First-principles data

## rock-salt magnesium oxide, C substituting for O (C(O)), charge +4, atom: Mg with 5 O at 1.94 to 2.17 Å and 1 C at 2.14 Å, 2.1 Å from the defect
r²SCAN ΔSCF results
remark: such values missed their lab check, which had only other elements; the frozen core may make Mg's shifts 10 to 20% too large
ΔBE(Mg 2p) vs. defect-free bulk: 1.84 eV
initial-state contribution to the Mg 2p core-level shift relative to the perfect crystal: 1.95 eV
final-state term of the Mg 2p CLS (referenced to the defect-free bulk): -0.11 eV